DFT results

At the r2SCAN level, Zr3Se (I-4) shows a Zr 4d orbital occupancy per atom of 3.2, a centre of gravity of the occupied Zr 4d states with respect to the Fermi energy of -1.70 eV, a Se 4p orbital occupancy per atom of 4.3 and a centre of gravity of the occupied Se 4p states with respect to the Fermi energy of -5.76 eV.